First-principles data

At the LMBJ level, Mg2CdSe2Te [Cmc21] (remark: doubtful) shows a hole mass (harmonic mean over directions) of 0.723 m_e.

At the TASK level, Zn2MoO4 [C2/c] ([010] axis strained uniaxially by +2.4%) shows a hole mass (harmonic mean over directions) of 0.437 m_e.

According to r²SCAN, K5Br4I [C2/m] (same cell size and shape as Tl5Br4I) (remark: doubtful) has a hole mass (harmonic mean over directions) of 1.780 m_e.

According to DFT-LDA, C7H6N4Se3 [P-1] (remark: doubtful) has a hole mass (harmonic mean over directions) of 3.752 m_e.

According to r²SCAN, YAlGaN3 [Imm2] (same cell size and shape as YScGaN3) has a hole mass (harmonic mean over directions) of 0.528 m_e.

According to r²SCAN, Cd7MgS6Se2 [P3m1] has a hole mass (harmonic mean over directions) of 0.490 m_e.

According to GGA-PBEsol, Ga3InAlN5 [R3m] (remark: doubtful) has a hole mass (harmonic mean over directions) of 0.705 m_e.

At the r²SCAN+rVV10 level, BaCaMnO4 [I4mm] ([001] axis strained uniaxially by +1.5%) (remark: doubtful) shows a hole mass (harmonic mean over directions) of 1.392 m_e.

At the r²SCAN level, BePb3S4 [I-42m] shows a hole mass (harmonic mean over directions) of 0.481 m_e.

According to r²SCAN+D3(BJ), TaNbI6Br2 [C2] ([010] axis strained uniaxially by +1.5%) (remark: doubtful) has a hole mass (harmonic mean over directions) of 0.862 m_e.

At the GGA-PBEsol level, Lu2S3 [Pnma] ([001] axis strained uniaxially by -1%) shows a hole mass (harmonic mean over directions) of 0.538 m_e, an energy relative to the unstrained cell of 0.605 meV/atom and a uniaxial stress, positive in tension of -0.879 GPa.

According to rVV10, CBr2OS [P21/c] has a hole mass (harmonic mean over directions) of 2.636 m_e, a shear modulus (Hill average) of 6.02 GPa, a Young's modulus (Hill average) of 15.49 GPa and a Poisson's ratio (Hill average) of 0.287.